USrBa2O6 [#148] by a search for surface states (r2SCAN) (remark: may differ on a face or cut of like energy) -> theoretical extent of unoccupied surface states into the band gap 0.22 eV, theoretical extent of occupied surface states into the band gap 0.34 eV, theoretical energy range of the band gap covered by surface states 0.56 eV
Pt3SrO6 [#65] by r2SCAN meta-GGA -> density 10.33 g cm⁻³, energy above the convex hull of competing phases 27 meV/atom, cohesive energy 4.76 eV/atom